Na3GaI4 in I4/mmm, tetragonal
functional: r²SCAN+SOC
direction-averaged hole mass mh (harmonic mean): 0.357 m_e

TiMo3Se8 in Pmm2, Sb substituting for Se (site 3 of 4), 1 in 16
functional: rMS-RPBEl
remark: doubtful: it includes the strain energy of another functional's geometry
ΔE_sub: 1.85 eV

HfFePtAl in F-43m, cubic, neutral Hf vacancy (VHf), supercell of 32 atoms
functional: v2-sregTM
density of states N(E) averaged over approximately EF ± 0.4 eV: 0.412 states/eV per atom
spin polarisation near the Fermi level: 30.32 %
net μ_spin per cell: 12.14 μB
maximum local spin moment: 2.361 μB

Hf3Rh2Al3 in P-62m, hexagonal
functional: optB86b-vdW
density of states N(E) averaged over approximately EF ± 0.4 eV: 0.506 states/eV per atom

CdAt2 in P-3m1, trigonal, two-dimensional crystal, layer count 2
functional: LDA
computed band gap: 1.51 eV

Ga4N3As in Cm, monoclinic, Pb substitutional on Ga (PbGa) (next to 3 N), site fraction 1/16
functional: PBEsol
ΔE_sub: 3.21 eV

silver metaborate (AgBO2) in I-42d, tetragonal
functional: GW (G0W0@r²SCAN)
computed band gap: 2.88 eV

V3B2 in P4/mbm, tetragonal, (101) slab, film thickness 6.6 Å
functional: HSE06
remark: doubtful: it includes the strain energy of another functional's geometry
surface energy per unit area: 4.24 J/m²

Ca4Cu in Cc, monoclinic, Zn substitutional on Cu (ZnCu), site fraction 1/6
functional: optB88-vdW
density of states N(E) averaged over approximately EF ± 0.4 eV: 0.959 states/eV per atom

Ta3MoZn8 in P3m1, trigonal, neutral Zn vacancy (VZn) (site 3 of 4), supercell of 36 atoms
functional: PBEsol+DMFT
maximum dynamically screened moment of a d shell in the paramagnetic state: 0.094 μB
max. instantaneous d moment: 1.760 μB

Mn3Ga4 in R-3m, rhombohedral
functional: r²SCAN
density of states N(E) averaged over approximately EF ± 0.4 eV: 0.455 states/eV per atom
spin polarisation near the Fermi level: -33.47 %
maximum local spin moment: 3.162 μB

CaAg2SiS4 in I222
functional: PBEsol
computed band gap: 0.39 eV

CaZnPH in P6_3mc, hexagonal, (11-20) slab, film thickness 6.0 Å
functional: HISS
ionization potential (IP): 4.99 eV

Ta2PdS6 in C2/m, N substituting for S (site 2 of 3), 1 in 18
functional: r²SCAN+D3(BJ)
ΔE_sub: 2.17 eV

Fe2Pt2Ni5 in C2/m, monoclinic
functional: vdW-DF-cx
net magnetic moment μ: 1.07 μB/atom

IrRhZnAl in F-43m
functional: LDA
density of states N(E) averaged over approximately EF ± 0.4 eV: 0.308 states/eV per atom

Rb2HOCl in P21/m, (010) surface, 8.8 Å film
functional: r²SCAN
computed Eg^dir: 3.868 eV

AgZn4 in C2/m, monoclinic, (001) slab, film thickness 5.5 Å
functional: PBEsol
work function: 4.20 eV

Sr3GeO in Pnma, orthorhombic, (100) slab, film thickness 7.1 Å
functional: HISS+SOC
computed band gap: 0.39 eV

EuRhAl4Si2 in P4/mmm, Ru substituting for Rh, 1 in 4
functional: HISS
density of states N(E) averaged over approximately EF ± 0.4 eV: 0.190 states/eV per atom
spin polarisation near the Fermi level: 5.34 %
net μ_spin per cell: 27.91 μB
maximum local spin moment: 6.940 μB

CoPtF6 in R-3, rhombohedral, (10-10) slab, film thickness 4.3 Å
functional: HSE06
net magnetic moment μ: 0.54 μB/atom

Ti2C, (100) film, about 10 Å thick
functional: HSE06
density of states N(E) averaged over approximately EF ± 0.2 eV: 0.641 states/eV per atom

Hf2TaRu in P4/mmm
functional: PBEsol
ΘD (elastic): 292.8 K

SrCa5V4O14 in Amm2
functional: r²SCAN
heat of formation: -3.02 eV/atom

C40 CrSi2 in P6222, Au substituting for Cr, 1 in 9
functional: r²SCAN
net μ_spin per cell: 1 μB
maximum local spin moment: 0.664 μB

Zr3Fe2Cu2P4 in P-3m1, trigonal, Ta substitutional on Zr (TaZr) (next to 6 Cu and 6 P), site fraction 1/9
functional: vdW-DF-cx
remark: doubtful: it includes the strain energy of another functional's geometry
ΔE_sub: 2.17 eV

θ-triiron carbide
functional: r²SCAN+rVV10
net magnetic moment μ: 1.72 μB/atom
experiment: saturation moment per atom = 1.2 μB (cementite, 291 K, average per Fe atom at 18 C)

NbFe in Pm-3m
functional: SCAN
net magnetic moment μ: 0.56 μB/atom

Rh2Pt in P-3m1, trigonal, (0001) slab, film thickness 6.6 Å
functional: r²SCAN
average nearest-neighbour interatomic distance: 2.698 Å
z_max − z_min of the slab's atomic positions: 4.385 Å
minimum nearest-neighbour distance: 2.698 Å

Y2TiMnGa2B in Cm, monoclinic
functional: LDA
net magnetic moment μ: 0.29 μB/atom

Sr3Hg2Sn2 in Immm, orthorhombic
functional: PBEsol
density of states N(E) averaged over approximately EF ± 0.4 eV: 0.495 states/eV per atom

TiRhCoZn in F-43m, cubic, (110) slab, film thickness 10.4 Å
functional: HSE06
work function: 4.30 eV